Simulation summary

crystal	symmetry	method	remark	result
(111)-oriented Au2In7NaRh2 surface	Cmm2, No. 35	r²SCAN	on the RhAuIn4 side of (111), C next to Rh, O to In	DFT-r2SCAN reaction barrier for CO2 dissociation starting from the free molecule and clean surface 0.55 eV; activation barrier Ea for CO2(ads) dissociation calculated with the r2SCAN functional 0.87 eV; r2SCAN transition-state energy for CO2 dissociation 0.55 eV; r2SCAN energy of CO2 fragments coadsorbed on neighboring sites -0.40 eV
BaMgSb	P4/nmm	r²SCAN	-	modulus of rigidity (G) 20 GPa; E-modulus 49 GPa
Ca3N26	P-1, No. 2	r²SCAN	-	density 1.52 g/cm^3; energy above the convex hull of competing phases 48 meV per atom; atomization energy per atom 4.67 eV per atom; total DOS at the Fermi energy 0.41 per eV per atom
FNOSr3	Imm2, No. 44	r²SCAN	-	bulk modulus 72 GPa
CsRh4Pd6Zn4As4	P4/mmm	r2SCAN+rVV10	-	density 8.93 g/cm^3; energy above the convex hull of competing phases 36 meV per atom; atomization energy per atom 4.23 eV per atom; total DOS at the Fermi energy 0.27 per eV per atom
Ba2HfS2Se2	I4/mmm, No. 139	rev-vdW-DF2	-	density 5.63 g/cm^3; energy above the convex hull of competing phases -27 meV per atom
Bi2ZrO5	Pnma	HSE	-	cell volume per atom 13.3 Å³ per atom
wurtzite BP	P63mc	the study of doping limits (r2SCAN+rVV10, against HSE06's band edges)	-	p-type doping limit above the VBM -1.26 eV; n-type doping limit below the conduction band minimum -0.94 eV
Ga24H2N27Zn3	R3m, No. 160	r²SCAN	-	cell volume per atom 11.2 Å³ per atom
Hf9Pd8Sn7	F-43m, No. 216	r²SCAN	-	magnetic moment 0.00 μB per atom
Ir2OY6	P21/c, No. 14	r²SCAN	-	cell volume per atom 23.6 Å³ per atom
BiLa7O12	R-3, No. 148	r2SCAN with spin-orbit coupling	-	VBM spin splitting (r2SCAN) 0.000 meV; r2SCAN k-linear spin-splitting coefficient at the VBM 0.00 eV Å; r2SCAN Rashba fraction of the VBM spin texture 0.00 %; conduction-band-edge spin splitting calculated with r²SCAN 0.000 meV; linear-in-k spin-splitting parameter of the conduction band edge from r²SCAN 0.00 eV Å
NaCaMgZrCo3Si3	P4mm	r2SCAN+rVV10	-	crystal elongation from the Wulff construction 1; flatness of the crystal's equilibrium form 5.67; dominant facet family's share of the equilibrium crystal shape (ECS) area 74 %; weighted surface energy of the Wulff shape 0.65 J/m2; E_f of a 5 nm nanoparticle -0.363 eV per atom; ECS sphericity 0.59
Li2MgMnO6Sc2	Fddd, No. 70	r2SCAN+U	-	density 3.84 g/cm^3; energy above the convex hull of competing phases 22 meV per atom
BiO2SSb	P21/m, No. 11	G0W0 with spin-orbit coupling	-	calculated energy gap 1.98 eV
NaTa2N3	R3m	r²SCAN	-	density 10.26 g/cm^3; atomization energy per atom 6.29 eV per atom; total DOS at the Fermi energy 0.042 per eV per atom
Cl4SZn5	I41/a, No. 88	HSE	-	calculated direct gap Eg^dir 3.14 eV
AuIn2PdRh	Cmmm, No. 65	a learned potential, on a structure that the potential relaxed and DFT didn't	-	volume after relaxation with a machine-learning interatomic potential instead of DFT 16.65 Å³ per atom; MLIP formation energy (MLIP-relaxed structure, no DFT relaxation) -0.425 eV per atom; ML-potential decomposition energy (negative if stable, structure relaxed by the potential and not by DFT) 55 meV per atom
Nb3O20V5	P4, No. 75	r2SCAN+rVV10	-	modulus of rigidity (G) 47 GPa; E-modulus 108 GPa
BiO2	C2/c, No. 15	r²SCAN	-	self-trapped hole level depth 0.72 eV; self-trapped hole (STH) binding energy 0.22 eV
Lu2O13Zr5	I-4m2, No. 119	r2SCAN+rVV10	-	calculated energy gap 3.23 eV
TlGeF3	R3m	r2SCAN+rVV10	-	enthalpy of formation -2.12 eV per atom
U3Zr2C5	C2/m	r²SCAN	-	density 10.92 g/cm^3; energy above the convex hull of competing phases 16 meV per atom; atomization energy per atom 7.13 eV per atom; total DOS at the Fermi energy 0.60 per eV per atom
Al3PSe3	Cmc21, No. 36	r²SCAN	-	enthalpy of formation -0.91 eV per atom